{"formula": "Be2CdO3", "sg": "C2/c", "xc": "DFT-r2SCAN", "ρ_calc [g/cm³]": 5.41, "formation energy ΔEcp relative to the most competing phases [meV atom⁻¹]": 42, "cohesion energy [eV per atom]": 5.23}
{"formula": "Ga6Co6Sc", "sg": "Immm", "xc": "DFT-PBEsol", "ρ_calc [g/cm³]": 8.17, "formation energy ΔEcp relative to the most competing phases [meV atom⁻¹]": 23, "electronic density of states at the Fermi level N(EF) [per eV per atom]": 1.14}
{"formula": "Ti3HfO5", "sg": "Cm", "xc": "r2SCAN+U", "ρ_calc [g/cm³]": 6.26, "formation energy ΔEcp relative to the most competing phases [meV atom⁻¹]": 112, "electronic density of states at the Fermi level N(EF) [per eV per atom]": 0.09}
{"formula": "ZrPdO3", "sg": "P21", "xc": "DFT-r2SCAN", "ρ_calc [g/cm³]": 6.93, "formation energy ΔEcp relative to the most competing phases [meV atom⁻¹]": 61, "cohesion energy [eV per atom]": 6.08, "electronic density of states at the Fermi level N(EF) [per eV per atom]": 0.05}
{"formula": "TaV4B4", "sg": "I4/mmm", "xc": "DFT-r2SCAN", "ρ_calc [g/cm³]": 7.67, "formation energy ΔEcp relative to the most competing phases [meV atom⁻¹]": 175, "cohesion energy [eV per atom]": 6.39, "electronic density of states at the Fermi level N(EF) [per eV per atom]": 0.30}
{"formula": "BaAuGaSe3", "sg": "P4/mcc", "xc": "DFT-r2SCAN", "ρ_calc [g/cm³]": 6.47, "formation energy ΔEcp relative to the most competing phases [meV atom⁻¹]": 21, "cohesion energy [eV per atom]": 3.80}
{"formula": "TaMg2O4", "sg": "Imm2", "case": "no spin", "xc": "DFT-r2SCAN", "ρ_calc [g/cm³]": 6.17, "cohesion energy [eV per atom]": 6.16}
{"formula": "Pd4Co12N3", "sg": "I4/mmm", "xc": "DFT-r2SCAN", "ρ_calc [g/cm³]": 9.29, "formation energy ΔEcp relative to the most competing phases [meV atom⁻¹]": 29, "cohesion energy [eV per atom]": 4.59, "electronic density of states at the Fermi level N(EF) [per eV per atom]": 0.57}
{"formula": "TaMg3O5", "sg": "P3", "xc": "DFT-r2SCAN", "ρ_calc [g/cm³]": 5.97, "formation energy ΔEcp relative to the most competing phases [meV atom⁻¹]": 60, "cohesion energy [eV per atom]": 5.96}
{"formula": "Ni4Mn2Ca3As6", "sg": "I4/mmm", "xc": "DFT-r2SCAN", "ρ_calc [g/cm³]": 5.66, "formation energy ΔEcp relative to the most competing phases [meV atom⁻¹]": 44, "cohesion energy [eV per atom]": 3.98, "electronic density of states at the Fermi level N(EF) [per eV per atom]": 0.38}
{"formula": "Hf2Si3Bi2", "sg": "P1", "xc": "r2SCAN+rVV10", "ρ_calc [g/cm³]": 9.24, "formation energy ΔEcp relative to the most competing phases [meV atom⁻¹]": 78, "cohesion energy [eV per atom]": 5.13, "electronic density of states at the Fermi level N(EF) [per eV per atom]": 0.34}
{"formula": "GaZn3N3", "sg": "Pnma", "xc": "DFT-r2SCAN", "ρ_calc [g/cm³]": 6.33, "formation energy ΔEcp relative to the most competing phases [meV atom⁻¹]": 34, "cohesion energy [eV per atom]": 3.26}
{"formula": "LaTa2NbN6", "sg": "P21/c", "xc": "DFT-r2SCAN", "ρ_calc [g/cm³]": 8.60, "formation energy ΔEcp relative to the most competing phases [meV atom⁻¹]": 1, "cohesion energy [eV per atom]": 6.85}
{"formula": "Al2Cu2O5", "sg": "P2/m", "xc": "DFT-r2SCAN", "ρ_calc [g/cm³]": 4.84, "formation energy ΔEcp relative to the most competing phases [meV atom⁻¹]": 36, "cohesion energy [eV per atom]": 5.39}
{"formula": "WVLiO6", "sg": "P-1", "xc": "r2SCAN+rVV10", "ρ_calc [g/cm³]": 5.45, "formation energy ΔEcp relative to the most competing phases [meV atom⁻¹]": 13, "cohesion energy [eV per atom]": 5.98}
{"formula": "NbTiAgO5", "sg": "P21/c", "xc": "DFT-r2SCAN", "ρ_calc [g/cm³]": 4.98, "formation energy ΔEcp relative to the most competing phases [meV atom⁻¹]": 12, "cohesion energy [eV per atom]": 6.07}
{"formula": "RuScN", "sg": "Pmma", "xc": "DFT-r2SCAN", "ρ_calc [g/cm³]": 7.30, "formation energy ΔEcp relative to the most competing phases [meV atom⁻¹]": 63, "cohesion energy [eV per atom]": 6.43, "electronic density of states at the Fermi level N(EF) [per eV per atom]": 0.33}
{"formula": "PdSi6", "sg": "P21/m", "xc": "DFT-r2SCAN", "ρ_calc [g/cm³]": 3.51, "formation energy ΔEcp relative to the most competing phases [meV atom⁻¹]": 100, "cohesion energy [eV per atom]": 4.63, "electronic density of states at the Fermi level N(EF) [per eV per atom]": 0.11}
{"formula": "ScLa2N3", "sg": "P-3m1", "xc": "DFT-r2SCAN", "ρ_calc [g/cm³]": 6.28, "formation energy ΔEcp relative to the most competing phases [meV atom⁻¹]": 178, "cohesion energy [eV per atom]": 5.94}
{"formula": "Al20In6WSc27", "sg": "Pm-3m", "xc": "DFT-PBEsol", "ρ_calc [g/cm³]": 4.18, "formation energy ΔEcp relative to the most competing phases [meV atom⁻¹]": 21, "electronic density of states at the Fermi level N(EF) [per eV per atom]": 0.48}
{"formula": "TiNbCrMnNi", "sg": "P4mm", "xc": "DFT-r2SCAN", "ρ_calc [g/cm³]": 7.38, "formation energy ΔEcp relative to the most competing phases [meV atom⁻¹]": 73, "cohesion energy [eV per atom]": 4.60, "electronic density of states at the Fermi level N(EF) [per eV per atom]": 0.66}
{"formula": "CdSrRb2I6", "sg": "I4/m", "xc": "r2SCAN+rVV10", "ρ_calc [g/cm³]": 4.30, "cohesion energy [eV per atom]": 2.81}
{"formula": "Zn5AgC3", "sg": "P-1", "xc": "DFT-r2SCAN", "ρ_calc [g/cm³]": 6.46, "formation energy ΔEcp relative to the most competing phases [meV atom⁻¹]": 32, "cohesion energy [eV per atom]": 3.66, "electronic density of states at the Fermi level N(EF) [per eV per atom]": 0.13}
{"formula": "Li3Mn4CuP4", "sg": "P4/nmm", "xc": "DFT-r2SCAN", "ρ_calc [g/cm³]": 3.73, "formation energy ΔEcp relative to the most competing phases [meV atom⁻¹]": 8, "cohesion energy [eV per atom]": 3.59}
{"formula": "YNi4PSe4", "sg": "P3m1", "xc": "r2SCAN+rVV10", "ρ_calc [g/cm³]": 6.15, "formation energy ΔEcp relative to the most competing phases [meV atom⁻¹]": 168, "cohesion energy [eV per atom]": 4.54, "electronic density of states at the Fermi level N(EF) [per eV per atom]": 0.29}
{"formula": "Ni3GeS5", "sg": "Pbca", "xc": "r2SCAN+rVV10", "ρ_calc [g/cm³]": 4.67, "formation energy ΔEcp relative to the most competing phases [meV atom⁻¹]": 24, "cohesion energy [eV per atom]": 4.25, "electronic density of states at the Fermi level N(EF) [per eV per atom]": 0.32}
{"formula": "KSb3S6", "sg": "C2/c", "xc": "DFT-r2SCAN", "ρ_calc [g/cm³]": 3.75, "cohesion energy [eV per atom]": 3.08}
{"formula": "Ag4P3", "sg": "P-1", "xc": "r2SCAN+rVV10", "ρ_calc [g/cm³]": 6.85, "formation energy ΔEcp relative to the most competing phases [meV atom⁻¹]": 43, "cohesion energy [eV per atom]": 3.31, "electronic density of states at the Fermi level N(EF) [per eV per atom]": 0.12}
{"formula": "CrTaC", "sg": "P4/nmm", "xc": "DFT-r2SCAN", "ρ_calc [g/cm³]": 11.23, "formation energy ΔEcp relative to the most competing phases [meV atom⁻¹]": 27, "cohesion energy [eV per atom]": 6.78, "electronic density of states at the Fermi level N(EF) [per eV per atom]": 0.22}
{"formula": "YZrAsS5", "sg": "P-1", "xc": "r2SCAN+rVV10", "ρ_calc [g/cm³]": 4.23, "formation energy ΔEcp relative to the most competing phases [meV atom⁻¹]": 60, "cohesion energy [eV per atom]": 5.05}
{"formula": "RuNa4H6", "sg": "R-3c", "case": "no spin", "xc": "r2SCAN+rVV10", "ρ_calc [g/cm³]": 2.53, "cohesion energy [eV per atom]": 2.64}
{"formula": "Ga2Mo4Ti", "sg": "R-3m", "xc": "DFT-r2SCAN", "ρ_calc [g/cm³]": 8.88, "formation energy ΔEcp relative to the most competing phases [meV atom⁻¹]": 300, "cohesion energy [eV per atom]": 4.68, "electronic density of states at the Fermi level N(EF) [per eV per atom]": 0.87}